ScCoPdZn [F-43m], Sc_Zn^0, 32-atom cell, from the pure elements / SOGGA11 (remark: doubtful: it includes the strain energy of another functional's geometry) / formation energy: 0.28 eV
ZrIr2 [I4_1/amd], (001) face, 12.3 Å film / MGGAC / work function: 4.68 eV
ZrV4Ru5 [P4/mmm], (110) face, 6.3 Å film / optB88-vdW (remark: doubtful: it includes the strain energy of another functional's geometry) / surface energy: 2.55 J/m2
keithconnite (Pd20Te7), Cl_Te (12-fold site), 1 in 14 / r2SCAN / substitution energy: 1.45 eV
W4Ir5Zn [P4/mmm], (101) face, 11.0 Å film / PBEsol / work function: 4.58 eV
InTaO4 [I4_1md], V_O^0 (next to 2 In and 1 Ta), 24-atom cell / PBEsol / median energy of the optical transitions: 5.814 eV
Ga4Al2PAs5 [R3], Sb_P, 1 in 4 / vdW-DF3-opt1 (remark: doubtful: it includes the strain energy of another functional's geometry) / substitution energy: 0.71 eV
LaY5As5P [Cm] / WC / calculated band gap: 0.00 eV
LiNbO3-type ZnSnO3, Re_Zn, 1 in 8 / r2SCAN / lattice constant a: 5.320 Å / lattice constant c: 14.23 Å / mean distance from the doped site to its 3 nearest neighbours: 2.007 Å / change in volume per atom: 3.477 %
Y6Mg3ZnGa2 [Cm] / HSE06 / volume: 24.9 Å³/atom
ScInMnSe3 [Cmcm], (110) surface, 3.7 Å film / HISS (remark: not the ground state) / largest spin moment on one atom: 4.347 μB
V3C [Pnma], (010) face, 6.5 Å film / r2SCAN+rVV10 / surface energy: 3.45 J/m2
SrCu2Al3 [Cmcm], B_i^0, 24-atom cell, from the pure elements / r2SCAN+D3(BJ)-ATM+SOC (remark: doubtful: it includes the strain energy of another functional's geometry) / formation energy: 1.44 eV
VCr3Ru4 [Im-3m] / PBEsol+DMFT / largest lasting moment of a d shell in the paramagnet: 1.704 μB / largest instantaneous moment of a d shell: 2.585 μB / mass enhancement of the quasiparticles: 2.432
Y2Zn4GaAl3 [P-4m2], V_Y^0, 30-atom cell, from the pure elements / optB88-vdW (remark: doubtful: it includes the strain energy of another functional's geometry) / formation energy: 3.42 eV
SrScSn [P4/nmm] / PBEsol / bulk modulus: 41 GPa
ZrNiCuAl [P-6m2], (11-20) surface, 10.3 Å film / r2SCAN / mean distance to the nearest neighbour: 2.499 Å / distance between the film's outermost nuclei: 8.349 Å / shortest distance between two atoms: 2.383 Å
perovskite CaMoO3, In_Mo, 1 in 8 / r2SCAN / density of states within about 0.4 eV of the Fermi level: 0.440 states/eV per atom
In2AlNP2 [Imm2], (010) face, 5.9 Å film / HLE16 / ionization energy: 5.47 eV
Al3PAs2 [P6_3mc] / HSEsol / calculated smallest direct gap: 2.562 eV
Al2O3 [P2_1/c], (001) face, 10.1 Å film / PBEsol / surface energy: 1.42 J/m2; vs measured: Al2O3 (phase not stated): mean surface energy 0.905 J/m² (face)
Pt2CuAl [P4/mmm], Ag_Cu, 1 in 8 / PBEsol / substitution energy: 0.77 eV
Ni7Zn3 [C2/m] / optB88-vdW (remark: doubtful: it includes the strain energy of another functional's geometry) / formation energy: -0.16 eV/atom
CoAl3 [P4_2/mnm] / EAM (force field) (remark: without LO-TO splitting) / highest zone-center phonon frequency: 469 cm-1
Ba6GaBiSb [P-6] / MS-PBEl / density of states within about 0.4 eV of the Fermi level: 0.968 states/eV per atom
Ge3Si11 [Cm] / SevenNet-l3i5 (machine-learned potential) / bulk modulus: 86 GPa
Mn2ZnO6 [P-31m], neutral Cu interstitial, 27-atom cell / MS-PBEl (remark: doubtful: the run may have ended in a false, metastable or unconverged electronic or spin state) / density of states within about 0.4 eV of the Fermi level: 0.410 states/eV per atom / spin polarisation near the Fermi level: 66.02 % / net spin moment of the cell: 15.42 μB / largest spin moment on one atom: 2.627 μB
Fe2Co3Ni4 [C2/m] / PBEsol / longitudinal speed of sound in a polycrystal: 6.253 km/s / transverse speed of sound in a polycrystal: 3.276 km/s / elastic Debye temperature: 496.9 K
TiSn2PtSe8 [P1], V_Se^0 (site 3 of 8), 24-atom cell / rVV10 / mean outward shift of the defect site's first shell of neighbours: 0.128 Å / largest shift of a host atom: 0.475 Å
AgGe2As3 [Cc] / PBEsol / bulk modulus: 65 GPa
Mg3Y3PtPd2 [P31m], Mg_Pd^0, 54-atom cell, from the pure elements / HSE06 (remark: doubtful: it includes the strain energy of another functional's geometry) / formation energy: 2.71 eV
Zn7Al [I4/mmm], (100) face, 3.9 Å film / PBEsol / calculated band gap: 0.00 eV